Calculated properties

compound, space group, case, method, remark, result
Au2Ga5, C2/c, "(001) surface, 7.4 Å film", HSE06, doubtful: it includes the strain energy of another functional's geometry, surface energy 0.52 J/m2
PdCrO4, Cmmm, -, PET-OMat-S (machine-learned potential), without LO-TO splitting, maximum zone-center phonon frequency (no LO-TO splitting) 669 cm-1